Simulation summary

monoclinic SnZrBr6 (space group C2/m)
functional: GLLB-SC
computed smallest direct gap: 3.143 eV

monoclinic Ag3BiSe4 (space group C2/m), point defect Sb(Se) (next to 4 Ag and 2 Bi), on 1 of 16 sublattice sites
functional: r2SCAN meta-GGA
lattice constant a: 11.05 Å
lattice constant b: 8.108 Å
lattice constant c: 4.201 Å
mean distance from the doped site to its 6 nearest neighbours: 2.931 Å
change in volume per atom: 0.937 %

NbWSi2C4 (space group P3m1), neutral W vacancy, 32-atom cell
functional: AM05
density of states within about 0.4 eV of the Fermi level: 0.300 states/eV per atom

rhombohedral Ti2Nb2C3N (space group R-3m)
functional: DFT (PBEsol)
density of states within about 0.2 eV of the Fermi level: 0.331 states/eV per atom
shear modulus (Hill average): 206.6 GPa
Young's modulus (Hill average): 503.8 GPa
elastic constant C11: 568.9 GPa
elastic constant C12: 152.4 GPa
elastic constant C13: 178.7 GPa

tetragonal Ag2BiO4 (space group I4_1/a)
functional: DFT (PBEsol)
density: 8.830 g/cm³
mean distance to the nearest neighbour: 2.110 Å
lattice constant a: 5.993 Å
lattice constant c: 10.24 Å
mean distance from Ag to its 4 nearest neighbours: 2.061 Å

monoclinic CaMgF4 (space group C2/c), (010) slab, d_slab = 10.8 Å
functional: DFT-LDA
electron affinity: 3.3 eV

hexagonal VTaGe (space group P-62m)
functional: rSCAN
density of states within about 0.4 eV of the Fermi level: 0.360 states/eV per atom
spin polarisation near the Fermi level: -18.40 %
largest spin moment on one atom: 1.402 μB

trigonal HfPt4Se10 (space group P-3m1), point defect Hf(Pt)^× (site 1 of 2), 45-atom supercell, referenced to the pure elements
functional: r2SCAN+D3(BJ)
defect formation energy: -2.5 eV

GaAlP2 (space group P3m1), In substituting for Al (site 3 of 4), 1 in 16
functional: HSE06 hybrid DFT
remark: doubtful: it includes the strain energy of another functional's geometry
substitution energy: 1.0 eV

FeB-type titanium monosilicide
functional: DFT (PBEsol)
density of states within about 0.4 eV of the Fermi level: 0.400 states/eV per atom

SnPt3S8, neutral S vacancy (site 2 of 4) in a sheet, 36-atom cell
functional: DFT (PBEsol)
remark: doubtful
ionization potential: 6.0 eV

CdZn4O5 (space group I-4)
functional: MACE-MPA-0 (machine-learned potential)
shear modulus (Hill average): 34.51 GPa
Young's modulus (Hill average): 94.34 GPa
elastic constant C11: 154.1 GPa
elastic constant C12: 92.54 GPa
elastic constant C13: 106.8 GPa
elastic constant C33: 141.6 GPa